| Formula | Case | Theory | Remark | E_seg,min (from a bulk W substitutional site, negative if bound) [eV] |
|---|---|---|---|---|
| S at the Σ3 (112)[1-10] symmetric tilt grain boundary of bcc W | solute coverage of one atom per 0.74 nm² | RPBE | the same calculation in r2SCAN missed its lab check | -0.56 |